{"formula": "CaCdBe6S8", "sg": "P-42m", "xc": "MACE-MPA-0 (machine-learned potential)", "volume [Å3/atom]": 17.7}
{"formula": "GeSi2N4", "sg": "P2_1/m", "case": "biaxial ε_∥ = +0.5%, (010) plane", "xc": "PBEsol", "volume [Å3/atom]": 11.2}